Computed values

According to DD-PBE0 on HSE06 geometries, the La$_{\mathrm{Zr}}$–Sc$_{\mathrm{Zr}}$ complex in monoclinic zirconia in P2$_{1}$/c (charge -1, spin 1/2, about C1 symmetry, nucleus: Zr with 7 O at 2.03 to 2.35 Å, 3.84 Å from the atom with the most spin) (remark: this charge is never the stable one; the isotropic part is numerically unsure by about 3 MHz; the isotropic part lacks core polarization) has an isotropic ⁹¹Zr hyperfine coupling a of -2.25 MHz.